First-principles data

crystal	symmetry	system	method	difference in total cell magnetic moment (with minus without one interstitial Cu atom) [μ_B]
Li₃Zn₄NbS₈ (lithium zinc niobium sulfide)	P-4	point defect Cuᵢ	r2SCAN	1